Calculated properties

compound & case & method & remark & result \\
\hline
neutral Si atom interacting with a neutral Cs atom in vacuum & for the lowest-energy unrestricted determinant found & scalar-relativistic r²SCAN & - & net number of unpaired spins (0.6 Å apart) 3; net number of unpaired spins (0.7 Å apart) 3; net number of unpaired spins (0.8 Å apart) 3; net number of unpaired spins (0.9 Å apart) 3; net number of unpaired spins (1 Å apart) 3; net number of unpaired spins (1.1 Å apart) 3 \\
neutral N atom interacting with a neutral Al atom in vacuum & for the lowest-energy unrestricted determinant found & scalar-relativistic CCSD(T) & unlike r2SCAN's & net number of unpaired spins (0.125 Å apart) 2; net number of unpaired spins (1.5 Å apart) 0.00 \\
neutral Se atom interacting with a neutral Hf atom in vacuum & for the lowest-energy unrestricted determinant found & scalar-relativistic r²SCAN & spin-contaminated, so the true ground state's may differ & net number of unpaired spins (1.2 Å apart) 2; net number of unpaired spins (1.5 Å apart) 0.00; net number of unpaired spins (1.6 Å apart) 0.00; net number of unpaired spins (1.8 Å apart) 0.00; net number of unpaired spins (2 Å apart) 0.00; net number of unpaired spins (2.2 Å apart) 0.00 \\
neutral B atom interacting with a neutral Ne atom in vacuum & for the lowest-energy unrestricted determinant found & scalar-relativistic r²SCAN & - & net number of unpaired spins (1.2 Å apart) 1; net number of unpaired spins (1.3 Å apart) 1; net number of unpaired spins (1.4 Å apart) 1; net number of unpaired spins (1.5 Å apart) 1; net number of unpaired spins (1.6 Å apart) 1; net number of unpaired spins (1.8 Å apart) 1 \\
neutral Pt atom interacting with a neutral Bi atom in vacuum & for the lowest-energy unrestricted determinant found & scalar-relativistic r²SCAN & - & net number of unpaired spins (1.6 Å apart) 1; net number of unpaired spins (1.8 Å apart) 1; net number of unpaired spins (2 Å apart) 1; net number of unpaired spins (2.2 Å apart) 1; net number of unpaired spins (2.4 Å apart) 1 \\
isolated He⁰–He⁰ atom pair & for the lowest-energy unrestricted determinant found & scalar-relativistic r²SCAN & - & net number of unpaired spins (0.5 Å apart) 0.00; net number of unpaired spins (0.6 Å apart) 0.00; net number of unpaired spins (0.7 Å apart) 0.00; net number of unpaired spins (0.8 Å apart) 0.00; net number of unpaired spins (0.9 Å apart) 0.00; net number of unpaired spins (1 Å apart) 0.00 \\
neutral Cu atom interacting with a neutral Mo atom in vacuum & for the lowest-energy unrestricted determinant found & scalar-relativistic r²SCAN & - & net number of unpaired spins (1.3 Å apart) 3; net number of unpaired spins (1.4 Å apart) 5; net number of unpaired spins (1.5 Å apart) 5; net number of unpaired spins (1.6 Å apart) 5; net number of unpaired spins (1.8 Å apart) 5; net number of unpaired spins (2 Å apart) 5 \\
neutral C atom interacting with a neutral Cd atom in vacuum & for the lowest-energy unrestricted determinant found & scalar-relativistic r²SCAN & - & net number of unpaired spins (1.6 Å apart) 2; net number of unpaired spins (1.8 Å apart) 2 \\
neutral K atom interacting with a neutral Xe atom in vacuum & for the lowest-energy unrestricted determinant found & scalar-relativistic r²SCAN & - & net number of unpaired spins (1.2 Å apart) 3; net number of unpaired spins (1.3 Å apart) 1; net number of unpaired spins (1.4 Å apart) 1; net number of unpaired spins (1.5 Å apart) 1; net number of unpaired spins (1.6 Å apart) 1; net number of unpaired spins (1.8 Å apart) 1 \\
neutral Co atom interacting with a neutral Tc atom in vacuum & for the lowest-energy unrestricted determinant found & scalar-relativistic MP2 & less sure, as one determinant describes the pair poorly; unlike r2SCAN's & net number of unpaired spins (1.2 Å apart) 2; net number of unpaired spins (1.5 Å apart) 2; net number of unpaired spins (1.8 Å apart) 2; net number of unpaired spins (2 Å apart) 4 \\
neutral Cl atom interacting with a neutral Rb atom in vacuum & for the lowest-energy unrestricted determinant found & scalar-relativistic Hartree-Fock & unlike r2SCAN's & net number of unpaired spins (0.45 Å apart) 2 \\
an isolated pair of neutral He and In atoms & lowest electronic state found, spin-unrestricted & scalar-relativistic LDA & unlike r2SCAN's & net number of unpaired spins (0.3 Å apart) 1; net number of unpaired spins (0.35 Å apart) 1; net number of unpaired spins (0.4 Å apart) 1; net number of unpaired spins (0.45 Å apart) 1; net number of unpaired spins (0.5 Å apart) 1; net number of unpaired spins (0.6 Å apart) 1 \\
an isolated pair of neutral Si and Te atoms & lowest electronic state found, spin-unrestricted & scalar-relativistic r²SCAN & - & net number of unpaired spins (1.3 Å apart) 0.00; net number of unpaired spins (1.4 Å apart) 0.00; net number of unpaired spins (1.5 Å apart) 0.00; net number of unpaired spins (1.6 Å apart) 0.00; net number of unpaired spins (1.8 Å apart) 0.00; net number of unpaired spins (2 Å apart) 0.00 \\
neutral Cl atom interacting with a neutral Cr atom in vacuum & for the lowest-energy unrestricted determinant found & scalar-relativistic r²SCAN & - & net number of unpaired spins (1.1 Å apart) 5; net number of unpaired spins (1.2 Å apart) 5; net number of unpaired spins (1.3 Å apart) 5; net number of unpaired spins (1.4 Å apart) 5; net number of unpaired spins (1.5 Å apart) 5; net number of unpaired spins (1.6 Å apart) 5 \\
an isolated pair of neutral Tc and Hf atoms & lowest electronic state found, spin-unrestricted & scalar-relativistic r²SCAN & - & net number of unpaired spins (0.35 Å apart) 1; net number of unpaired spins (0.4 Å apart) 3; net number of unpaired spins (0.45 Å apart) 1; net number of unpaired spins (0.5 Å apart) 1; net number of unpaired spins (0.6 Å apart) 1; net number of unpaired spins (0.7 Å apart) 1 \\
an isolated pair of neutral Mg and S atoms & lowest electronic state found, spin-unrestricted & scalar-relativistic LDA & unlike r2SCAN's & net number of unpaired spins (0.125 Å apart) 2; net number of unpaired spins (0.15 Å apart) 2; net number of unpaired spins (0.3 Å apart) 2 \\
neutral Rh atom interacting with a neutral Lu atom in vacuum & for the lowest-energy unrestricted determinant found & scalar-relativistic r²SCAN & - & net number of unpaired spins (0.35 Å apart) 0.00; net number of unpaired spins (0.4 Å apart) 2; net number of unpaired spins (0.45 Å apart) 2; net number of unpaired spins (0.5 Å apart) 2; net number of unpaired spins (0.6 Å apart) 2; net number of unpaired spins (0.7 Å apart) 2 \\
an isolated pair of neutral Ne and Sr atoms & lowest electronic state found, spin-unrestricted & scalar-relativistic CCSD(T) & unlike r2SCAN's & net number of unpaired spins (0.8 Å apart) 0.00 \\
neutral V atom interacting with a neutral As atom in vacuum & for the lowest-energy unrestricted determinant found & scalar-relativistic CCSD(T) & unlike r2SCAN's & net number of unpaired spins (1.5 Å apart) 2 \\
neutral F atom interacting with a neutral Fe atom in vacuum & for the lowest-energy unrestricted determinant found & scalar-relativistic MP2 & unlike r2SCAN's & net number of unpaired spins (0.25 Å apart) 3; net number of unpaired spins (1.4 Å apart) 5; net number of unpaired spins (1.5 Å apart) 5 \\
neutral Sr atom interacting with a neutral Ta atom in vacuum & for the lowest-energy unrestricted determinant found & scalar-relativistic PBE0 & unlike r2SCAN's & net number of unpaired spins (0.9 Å apart) 1; net number of unpaired spins (1.8 Å apart) 1 \\
neutral Br atom interacting with a neutral Y atom in vacuum & for the lowest-energy unrestricted determinant found & scalar-relativistic Hartree-Fock & unlike r2SCAN's & net number of unpaired spins (1.1 Å apart) 4; net number of unpaired spins (1.4 Å apart) 0.00 \\
neutral Ni atom interacting with a neutral Ge atom in vacuum & for the lowest-energy unrestricted determinant found & scalar-relativistic MP2 & unlike r2SCAN's & net number of unpaired spins (0.7 Å apart) 0.00; net number of unpaired spins (0.8 Å apart) 0.00; net number of unpaired spins (1.2 Å apart) 0.00; net number of unpaired spins (1.3 Å apart) 0.00 \\
neutral Se atom interacting with a neutral Ru atom in vacuum & for the lowest-energy unrestricted determinant found & scalar-relativistic r²SCAN & - & net number of unpaired spins (0.8 Å apart) 2; net number of unpaired spins (0.9 Å apart) 2; net number of unpaired spins (1 Å apart) 2; net number of unpaired spins (1.1 Å apart) 2; net number of unpaired spins (1.2 Å apart) 2; net number of unpaired spins (1.3 Å apart) 0.00 \\